Computed values

K2SiBrI5 in I4mm, No. 107 by r2SCAN => heat of formation -1.08 eV/atom
CaAu2ZrSe4 in I-4m2 by PBE => heat of formation -0.79 eV/atom
WPt2Si3 in Pmc2_1, No. 26 by r2SCAN => heat of formation -0.55 eV/atom
TlFeO3 in R-3c, No. 167 by WC (remark: doubtful: it includes the strain energy of another functional's geometry) => heat of formation -0.94 eV/atom